Computed values

1. Ba4N2HBr (space group R-3m): r2SCAN+D3(BJ)-ATM frequency of the lowest Γ-point optical mode (negative values denote imaginary frequencies) 26.40 cm⁻¹, ε_∞ (isotropic average) 5.474, mean long-wavelength refractive index 2.340
2. SrCaCl2Br2 (space group P-1): DFT-HSE06 calculated minimum direct band gap 6.221 eV
3. antimony(III) telluride (space group Fdd2): DFT-PBEsol (remark: doubtful: the gap is so narrow that the bands may be inverted) harmonic average of the effective mass of holes over crystal directions 0.138 m_e [lab value: Sb2Te3 (R-3m): hole mass 0.34 m_e (300 K)]
4. SnPbSc2O6 (space group R3), ε_biax = +3% in the (0001) plane, all other strains zero: DFT-PBEsol strain energy E_s 26.13 meV per atom, avg. in-plane stress (+ = tension) 10.14 GPa
5. AgBiSTe (space group R3m): DFT-HSE06 frequency of the lowest Γ-point optical mode (negative values denote imaginary frequencies) 48.67 cm⁻¹
6. Na2PH (space group I4mm): DFT-PBEsol static dielectric constant 8.4
7. In4AlGaP4Sb2 (space group P1): DFT-HSE06 (remark: without LO-TO splitting) highest optical phonon frequency at Γ 415 cm⁻¹
8. Cd2Ge (space group Fm-3m): HISS (remark: without LO-TO splitting) highest optical phonon frequency at Γ 122 cm⁻¹
9. Nb2SrBa2O8 (space group R-3m): DFT-PBEsol frequency of the lowest Γ-point optical mode (negative values denote imaginary frequencies) -59.65 cm⁻¹, ε_∞ (isotropic average) 3.841, mean long-wavelength refractive index 1.960, birefringence Δn (n_e − n_o) 0.051
10. HfSnK2Te3Se (space group Pm): DFT-r2SCAN average volume per atom 33.0 Å^3/atom
11. Co8N (space group Fm-3m), in the Mn8N lattice: DFT-PBEsol calculated E_gap 0.00 eV
12. AgCa2Si (space group Fm-3m): PET-OMAD-S (machine-learned potential) average volume per atom 22.8 Å^3/atom
13. Al2GaSc2N5 (space group R3m): DFT-PBEsol formation energy -1.33 eV per atom
14. AlRuSr2O6 (space group Fm-3m): HSE12s (remark: not the ground state) average volume per atom 11.1 Å^3/atom
15. Hg3Sb2I2 (space group P-1): HSE06+D3(BJ) formation energy -0.25 eV per atom
16. Cu3Al (space group I4/mmm): HISS N(E) within ~0.2 eV of E_F 0.228 states/eV per atom, average band velocity magnitude at E_F 12.38 10⁵ m/s